DFT results

| crystal | space group | observed | method | result |
|---|---|---|---|---|
| stannite Cu2HgGeS4 | I-42m | - | r2SCAN+rVV10 | electron DOS mass 0.09 m_e; m*_e along the lightest axis 0.09 m_e; largest principal value of the conduction-band effective mass tensor 0.11 m_e; splitting between the lowest and next conduction bands at the conduction band minimum 1.95 eV; density of states effective mass of holes m_dh 1.21 m_e; hole effective mass in the lightest direction 0.78 m_e |
| AsCrK2 | Cmcm, orthorhombic | - | r2SCAN+rVV10 | electron DOS mass 4.37 m_e; m*_e along the lightest axis 1.46 m_e; largest principal value of the conduction-band effective mass tensor 2.67 m_e; splitting between the lowest and next conduction bands at the conduction band minimum 0.00 eV; density of states effective mass of holes m_dh 4.46 m_e; hole effective mass in the lightest direction 1.50 m_e |
| P4SiSr2 | I-42d, tetragonal | - | r2SCAN+rVV10 | electron DOS mass 2.32 m_e; m*_e along the lightest axis 0.49 m_e; largest principal value of the conduction-band effective mass tensor 1.52 m_e; splitting between the lowest and next conduction bands at the conduction band minimum 0.55 eV; density of states effective mass of holes m_dh 3.43 m_e; hole effective mass in the lightest direction 1.11 m_e |
| InS | Pnnm, orthorhombic | electron mass 0.4 m_e (orthorhombic) | r2SCAN | electron DOS mass 0.69 m_e; m*_e along the lightest axis 0.23 m_e; largest principal value of the conduction-band effective mass tensor 0.75 m_e; splitting between the lowest and next conduction bands at the conduction band minimum 0.89 eV; density of states effective mass of holes m_dh 1.06 m_e; hole effective mass in the lightest direction 0.38 m_e |
| hexagonal O2SY2 | P-3m1, trigonal | - | r2SCAN | electron DOS mass 1.10 m_e; m*_e along the lightest axis 0.64 m_e; largest principal value of the conduction-band effective mass tensor 0.87 m_e; splitting between the lowest and next conduction bands at the conduction band minimum 2.36 eV; density of states effective mass of holes m_dh 3.11 m_e; hole effective mass in the lightest direction 0.80 m_e |
| BaCu2Se4Sn | Ama2, orthorhombic | - | r2SCAN | electron DOS mass 0.20 m_e; m*_e along the lightest axis 0.14 m_e; largest principal value of the conduction-band effective mass tensor 0.34 m_e; splitting between the lowest and next conduction bands at the conduction band minimum 0.75 eV; density of states effective mass of holes m_dh 2.75 m_e; hole effective mass in the lightest direction 0.66 m_e |
| FTl | P4/nmm, tetragonal | - | r2SCAN+rVV10 | electron DOS mass 1.03 m_e; m*_e along the lightest axis 0.31 m_e; largest principal value of the conduction-band effective mass tensor 0.51 m_e; splitting between the lowest and next conduction bands at the conduction band minimum 0.94 eV; density of states effective mass of holes m_dh 6.84 m_e; hole effective mass in the lightest direction 1.63 m_e |
| Ba3Pb5S8 | P1, triclinic | - | r2SCAN+rVV10 | electron DOS mass 0.45 m_e; m*_e along the lightest axis 0.37 m_e; largest principal value of the conduction-band effective mass tensor 0.59 m_e; splitting between the lowest and next conduction bands at the conduction band minimum 0.09 eV; density of states effective mass of holes m_dh 0.33 m_e; hole effective mass in the lightest direction 0.34 m_e |
| BaMg2Sb2 | P-3m1, trigonal | - | r2SCAN+rVV10 | electron DOS mass 1.27 m_e; m*_e along the lightest axis 0.26 m_e; largest principal value of the conduction-band effective mass tensor 1.74 m_e; splitting between the lowest and next conduction bands at the conduction band minimum 2.01 eV; density of states effective mass of holes m_dh 0.98 m_e; hole effective mass in the lightest direction 0.42 m_e |
| BLiO4Zn2 | Pmc2_1, orthorhombic | - | r2SCAN | electron DOS mass 0.40 m_e; m*_e along the lightest axis 0.39 m_e; largest principal value of the conduction-band effective mass tensor 0.41 m_e; splitting between the lowest and next conduction bands at the conduction band minimum 2.00 eV; density of states effective mass of holes m_dh 2.63 m_e; hole effective mass in the lightest direction 2.10 m_e |
| ClI2In3 | Cmcm, orthorhombic | - | r2SCAN+rVV10 | electron DOS mass 0.36 m_e; m*_e along the lightest axis 0.27 m_e; largest principal value of the conduction-band effective mass tensor 0.38 m_e; splitting between the lowest and next conduction bands at the conduction band minimum 0.49 eV; density of states effective mass of holes m_dh 0.60 m_e; hole effective mass in the lightest direction 0.15 m_e |
| Cl6Cs2GaSb | Fm-3m, cubic | - | r2SCAN+rVV10 | electron DOS mass 0.98 m_e; m*_e along the lightest axis 0.35 m_e; largest principal value of the conduction-band effective mass tensor 0.35 m_e; splitting between the lowest and next conduction bands at the conduction band minimum 0.00 eV; density of states effective mass of holes m_dh 0.06 m_e; hole effective mass in the lightest direction 0.07 m_e |
| NaCrSnS4 | Pm | - | r2SCAN | electron DOS mass 0.76 m_e; m*_e along the lightest axis 0.41 m_e; largest principal value of the conduction-band effective mass tensor 1.99 m_e; splitting between the lowest and next conduction bands at the conduction band minimum 0.95 eV; density of states effective mass of holes m_dh 2.55 m_e; hole effective mass in the lightest direction 0.42 m_e |
| half-Heusler ScPtSb | F-43m | - | r2SCAN+rVV10 | electron DOS mass 2.80 m_e; m*_e along the lightest axis 1.06 m_e; largest principal value of the conduction-band effective mass tensor 1.06 m_e; splitting between the lowest and next conduction bands at the conduction band minimum 0.79 eV; density of states effective mass of holes m_dh 1.27 m_e; hole effective mass in the lightest direction 0.35 m_e |
| SrPbS2 | P4/mmm | - | r2SCAN | electron DOS mass 0.38 m_e; m*_e along the lightest axis 0.14 m_e; largest principal value of the conduction-band effective mass tensor 0.75 m_e; splitting between the lowest and next conduction bands at the conduction band minimum 0.46 eV; density of states effective mass of holes m_dh 0.27 m_e; hole effective mass in the lightest direction 0.17 m_e |
| Rb2MnBr4 | I4/mmm | - | r2SCAN+U+rVV10 | electron DOS mass 0.51 m_e; closest approach in energy of the next band to the lowest conduction band in the vicinity of the CBM 0.18 eV; m*_e along the lightest axis 0.39 m_e; largest principal value of the conduction-band effective mass tensor 1.13 m_e; splitting between the lowest and next conduction bands at the conduction band minimum 0.28 eV; density of states effective mass of holes m_dh 2.90 m_e |
| CdMnSe2 | P-4m2, tetragonal | - | r2SCAN+rVV10 | electron DOS mass 0.23 m_e; m*_e along the lightest axis 0.23 m_e; largest principal value of the conduction-band effective mass tensor 0.27 m_e; splitting between the lowest and next conduction bands at the conduction band minimum 1.07 eV; density of states effective mass of holes m_dh 4.20 m_e; hole effective mass in the lightest direction 1.74 m_e |
| CaCu4O4Sr | I-4m2, tetragonal | - | r2SCAN | electron DOS mass 0.35 m_e; m*_e along the lightest axis 0.33 m_e; largest principal value of the conduction-band effective mass tensor 0.47 m_e; splitting between the lowest and next conduction bands at the conduction band minimum 0.33 eV; density of states effective mass of holes m_dh 4.45 m_e; hole effective mass in the lightest direction 1.89 m_e |
| BiI2S2Y | Pmm2, orthorhombic | - | r2SCAN+D4 | electron DOS mass 1.16 m_e; closest approach in energy of the next band to the lowest conduction band in the vicinity of the CBM 0.86 eV; m*_e along the lightest axis 0.11 m_e; largest principal value of the conduction-band effective mass tensor 23.35 m_e; splitting between the lowest and next conduction bands at the conduction band minimum 0.94 eV; density of states effective mass of holes m_dh 1.26 m_e |
| CaGeI4 | Pmma, orthorhombic | - | r2SCAN | electron DOS mass 1.26 m_e; m*_e along the lightest axis 0.07 m_e; splitting between the lowest and next conduction bands at the conduction band minimum 2.11 eV; density of states effective mass of holes m_dh 0.55 m_e; hole effective mass in the lightest direction 0.31 m_e; m_h* along the heaviest direction 1.24 m_e |
| Li4O12Pb2Si3 | R-3c, rhombohedral | - | r2SCAN | electron DOS mass 0.53 m_e; m*_e along the lightest axis 0.53 m_e; largest principal value of the conduction-band effective mass tensor 0.59 m_e; splitting between the lowest and next conduction bands at the conduction band minimum 0.48 eV; density of states effective mass of holes m_dh 3.36 m_e; hole effective mass in the lightest direction 2.63 m_e |
| RbPbBr3 | P4/mbm | - | r2SCAN+rVV10 | electron DOS mass 0.50 m_e; m*_e along the lightest axis 0.10 m_e; largest principal value of the conduction-band effective mass tensor 1.18 m_e; splitting between the lowest and next conduction bands at the conduction band minimum 0.34 eV; density of states effective mass of holes m_dh 0.27 m_e; hole effective mass in the lightest direction 0.21 m_e |
| N2Sr2Zn | I4/mmm, tetragonal | - | r2SCAN+rVV10 | electron DOS mass 0.51 m_e; m*_e along the lightest axis 0.24 m_e; largest principal value of the conduction-band effective mass tensor 0.74 m_e; splitting between the lowest and next conduction bands at the conduction band minimum 1.43 eV; density of states effective mass of holes m_dh 3.72 m_e; hole effective mass in the lightest direction 0.73 m_e |
| 2H-MoSeS | P63mc | - | r2SCAN | electron DOS mass 4.50 m_e; m*_e along the lightest axis 0.60 m_e; largest principal value of the conduction-band effective mass tensor 1.80 m_e; splitting between the lowest and next conduction bands at the conduction band minimum 0.58 eV; density of states effective mass of holes m_dh 0.93 m_e; hole effective mass in the lightest direction 0.92 m_e |
| CsNaO3Sn2 | R32, rhombohedral | - | r2SCAN+rVV10 | electron DOS mass 0.82 m_e; m*_e along the lightest axis 0.48 m_e; largest principal value of the conduction-band effective mass tensor 0.67 m_e; splitting between the lowest and next conduction bands at the conduction band minimum 0.78 eV; density of states effective mass of holes m_dh 0.41 m_e; hole effective mass in the lightest direction 0.34 m_e |
| CrO4Sb | Cmmm, orthorhombic | - | r2SCAN+U | electron DOS mass 0.58 m_e; closest approach in energy of the next band to the lowest conduction band in the vicinity of the CBM 1.54 eV; m*_e along the lightest axis 0.56 m_e; largest principal value of the conduction-band effective mass tensor 0.63 m_e; splitting between the lowest and next conduction bands at the conduction band minimum 1.93 eV; density of states effective mass of holes m_dh 4.83 m_e |
| CsHgI6Sc | R3, rhombohedral | - | r2SCAN+rVV10 | electron DOS mass 2.04 m_e; m*_e along the lightest axis 1.48 m_e; largest principal value of the conduction-band effective mass tensor 14.51 m_e; splitting between the lowest and next conduction bands at the conduction band minimum 1.01 eV; density of states effective mass of holes m_dh 3.17 m_e; hole effective mass in the lightest direction 2.04 m_e |
| O3SnTi | P-31m, trigonal | - | r2SCAN+rVV10 | electron DOS mass 6.91 m_e; m*_e along the lightest axis 2.76 m_e; largest principal value of the conduction-band effective mass tensor 2.83 m_e; splitting between the lowest and next conduction bands at the conduction band minimum 0.18 eV; density of states effective mass of holes m_dh 0.89 m_e; hole effective mass in the lightest direction 0.44 m_e |
| Cl2IIn3 | P2_1/m, monoclinic | - | r2SCAN+rVV10 | electron DOS mass 0.60 m_e; m*_e along the lightest axis 0.30 m_e; largest principal value of the conduction-band effective mass tensor 0.39 m_e; splitting between the lowest and next conduction bands at the conduction band minimum 1.24 eV; density of states effective mass of holes m_dh 0.68 m_e; hole effective mass in the lightest direction 0.17 m_e |
| Br4I2PdRb2 | I4/mmm, tetragonal | - | r2SCAN+rVV10 | electron DOS mass 0.406 m_e; m*_e along the lightest axis 0.058 m_e; largest principal value of the conduction-band effective mass tensor 1.244 m_e; splitting between the lowest and next conduction bands at the conduction band minimum 0.88 eV; density of states effective mass of holes m_dh 4.084 m_e; hole effective mass in the lightest direction 0.981 m_e |
| Ruddlesden-Popper Ba2O4Sn | - | - | r2SCAN | electron DOS mass 0.40 m_e; m*_e along the lightest axis 0.40 m_e; largest principal value of the conduction-band effective mass tensor 0.43 m_e; splitting between the lowest and next conduction bands at the conduction band minimum 1.34 eV; density of states effective mass of holes m_dh 5.85 m_e; hole effective mass in the lightest direction 1.66 m_e |
| InGa3Se4 | R3m | - | r2SCAN+rVV10 | electron DOS mass 0.14 m_e; m*_e along the lightest axis 0.15 m_e; largest principal value of the conduction-band effective mass tensor 0.15 m_e; splitting between the lowest and next conduction bands at the conduction band minimum 0.34 eV; density of states effective mass of holes m_dh 0.68 m_e; hole effective mass in the lightest direction 0.14 m_e |